crystal, symmetry, system, theory, result
Mg2Cd2Hg2TeS5, C2, "under uniaxial strain of +3% in the [010] direction, other dimensions fixed", GGA-PBEsol, "strain-induced change in total energy 4.405 meV atom⁻¹; σ (uniaxial, tension positive) 1.821 GPa"
ordered InP0.75Sb0.25, Amm2, "under biaxial strain of +1.5% in the (100) plane, other dimensions fixed", PET-MAD-S 1.6 (machine-learned potential), strain-induced change in total energy 5.190 meV atom⁻¹; average in-plane stress (σxx + σyy)/2 (tensile > 0) 1.924 GPa